Simulation summary

r2SCAN meta-GGA predicts that Ti5MoZn2 [I4/mmm] has a partial DOS of Ti 3d states at EF per eV and Ti atom of 1.03, a partial DOS of Mo 4d states at EF per eV and Mo atom of 0.46 and a partial DOS of Zn 3d states at EF per eV and Zn atom of 0.021. r²SCAN+U gives Ac2BiNiO6 [C2/m] a partial DOS of Bi 6s states at EF per eV and Bi atom of 0.32, a partial DOS of Bi 6p states at EF per eV and Bi atom of 0.002, a partial DOS of Ni 3d states at EF per eV and Ni atom of 0.094, a partial DOS of Ac 6d states at EF per eV and Ac atom of 0.008, a partial DOS of Ac 5f states at EF per eV and Ac atom of 0.009 and a partial DOS of O 2p states at EF per eV and O atom of 0.13. r2SCAN meta-GGA gives Sc6Ag3Zn [P21/m] a partial DOS of Sc 3d states at EF per eV and Sc atom of 0.98, a partial DOS of Ag 4d states at EF per eV and Ag atom of 0.062 and a partial DOS of Zn 3d states at EF per eV and Zn atom of 0.015. r2SCAN meta-GGA predicts that Ba5Ga2Sb [I4/mcm] has a partial DOS of Ba 5d states at EF per eV and Ba atom of 0.42, a partial DOS of Ga 4s states at EF per eV and Ga atom of 0.018, a partial DOS of Ga 4p states at EF per eV and Ga atom of 0.50, a partial DOS of Sb 5s states at EF per eV and Sb atom of 0.003 and a partial DOS of Sb 5p states at EF per eV and Sb atom of 0.049. r²SCAN+rVV10 gives AuSn2Bi [R3m] a partial DOS of Au 5d states at EF per eV and Au atom of 0.12, a partial DOS of Sn 5s states at EF per eV and Sn atom of 0.11, a partial DOS of Sn 5p states at EF per eV and Sn atom of 0.50, a partial DOS of Bi 6s states at EF per eV and Bi atom of 0.037 and a partial DOS of Bi 6p states at EF per eV and Bi atom of 0.71. r2SCAN meta-GGA gives Ba2Pd4AuGa3 [P-4m2] a partial DOS of Ba 5d states at EF per eV and Ba atom of 0.43, a partial DOS of Pd 4d states at EF per eV and Pd atom of 0.20, a partial DOS of Au 5d states at EF per eV and Au atom of 0.083, a partial DOS of Ga 4s states at EF per eV and Ga atom of 0.066 and a partial DOS of Ga 4p states at EF per eV and Ga atom of 0.65. r2SCAN meta-GGA gives YSc2Ga4 [I4/mmm] a partial DOS of Y 4d states at EF per eV and Y atom of 0.96, a partial DOS of Sc 3d states at EF per eV and Sc atom of 1.05, a partial DOS of Ga 4s states at EF per eV and Ga atom of 0.025 and a partial DOS of Ga 4p states at EF per eV and Ga atom of 0.28. r2SCAN meta-GGA gives antiperovskite Yb3PbO a partial DOS of Yb 5d states at EF per eV and Yb atom of 0.046, a partial DOS of Yb 4f states at EF per eV and Yb atom of 0.42, a partial DOS of Pb 6s states at EF per eV and Pb atom of 0.002, a partial DOS of Pb 6p states at EF per eV and Pb atom of 0.019 and a partial DOS of O 2p states at EF per eV and O atom of 0.010. r2SCAN meta-GGA predicts that Sr2CuHfS5 [Cmc21] has a partial DOS of Sr 4d states at EF per eV and Sr atom of 0.035, a partial DOS of Cu 3d states at EF per eV and Cu atom of 0.81, a partial DOS of Hf 5d states at EF per eV and Hf atom of 0.078 and a partial DOS of S 3p states at EF per eV and S atom of 0.39. r2SCAN meta-GGA predicts that RuPd3Pt12 [P4/mmm] has a partial DOS of Ru 4d states at EF per eV and Ru atom of 1.79, a partial DOS of Pd 4d states at EF per eV and Pd atom of 1.42 and a partial DOS of Pt 5d states at EF per eV and Pt atom of 1.37. r2SCAN meta-GGA gives La2Rh3Ir [R-3m] a partial DOS of La 5d states at EF per eV and La atom of 0.20, a partial DOS of La 4f states at EF per eV and La atom of 0.032, a partial DOS of Rh 4d states at EF per eV and Rh atom of 0.40 and a partial DOS of Ir 5d states at EF per eV and Ir atom of 0.47. r2SCAN meta-GGA predicts that Au3Sb2 [R-3m] has a partial DOS of Au 5d states at EF per eV and Au atom of 0.12, a partial DOS of Sb 5s states at EF per eV and Sb atom of 0.033 and a partial DOS of Sb 5p states at EF per eV and Sb atom of 0.66.